DFT results

[r2SCAN-D4//PBE0-D3(BJ)] gas-phase reaction GeF4(PMe3) → GeF4 + PMe3 (remark: not checked against measurements): enthalpy of bond dissociation at 298 K = 89.6 kJ/mol
[PBE0-D3(BJ)] the gas-phase reaction Ir(mmp)3 → Ir(mmp)2 + mmp, mmp: 1-methoxy-2-methyl-2-propoxo (remark: not checked against measurements): enthalpy of bond dissociation at 298 K = 209.9 kJ/mol, ΔS(298 K, 1 bar) for the reaction = 239 J/(mol K)
[PBE0-D3(BJ)] gas-phase reaction MgCl(OSiMe3) → MgCl + OSiMe3 (remark: not checked against measurements): enthalpy of bond dissociation at 298 K = 450.4 kJ/mol, ΔS(298 K, 1 bar) for the reaction = 164 J/(mol K)
[ωB97M(2)//PBE0-D3(BJ)] the gas-phase reaction Cu(nacnac)(NH3) → Cu(nacnac) + NH3, nacnac: N,N'-dimethyl-2,4-pentanediiminato (remark: this method missed its lab check): enthalpy of bond dissociation at 298 K = 73.6 kJ/mol